Compound & Space group & System & Method & Computed largest E_g near the Fermi energy [eV] & Computed HOMO-LUMO energy gap ΔE_HL [eV] & experiment \\
\hline
monoclinic Cd₅S₃Se₂ & C2 & neutral antisite Se on the S sublattice (site 2 of 2), supercell of 30 atoms & HSE06 & 1.788 & 1.788 & - \\
monoclinic diarsenic triselenide (As₂Se₃) & C2/m & - & HSE06 & 1.088 & 1.088 & As2Se3 (amorphous): optical gap = 1.76 eV (Tauc plot) \\